1. orthorhombic perovskite ScAlO3: DSH calculated widest DOS gap near the Fermi level EF 8.230 eV, calculated ε(lowest unoccupied) − ε(highest occupied) 8.230 eV
2. Sr2Au4ZnAl3 [#115], substitutional silver on the gold site (AgAu) (site 2 of 3), with 12.5% silver: MGGAC density of states within about 0.4 eV of the Fermi energy 0.490 states/eV per atom
3. PtAu3 [#166], (11-20)-oriented surface, 8.5 Å thick film: DFT (PBEsol) (remark: doubtful) density of states within about 0.2 eV of the Fermi energy 0.497 states/eV per atom
4. Ir5Ge7 [#107], substitutional ruthenium on the iridium site (RuIr) (5-fold site), 1 out of 15: hybrid DFT (HSE06) substitution energy E_sub 0.33 eV
5. Sc2InAl2N5 [Imm2], neutral In-on-Sc antisite (site 2 of 2), 50-atom cell, from the pure elements: optB88-vdW (remark: doubtful: it includes the strain energy of another functional's geometry) E_f 5.29 eV
6. FePd4CoPt3 [#8]: MACE-MPA-0 (machine-learned potential) mean atomic volume 14.8 A^3/atom
7. InGa4Al2P7 [#160], neutral phosphorus vacancy (VP) (site 1 of 7), relative to the pure elements, supercell of 42 atoms: DFT (PBEsol) (remark: doubtful: it relaxed to a cell whose proportions differ from the given one's by over 8%) E_f 3.08 eV
8. Pt2Pd9Ag [#123], neutral silver antisite on the palladium site (AgPd) (site 4 of 4), relative to the pure elements, supercell of 24 atoms: DFT (PBEsol) E_f 0.00 eV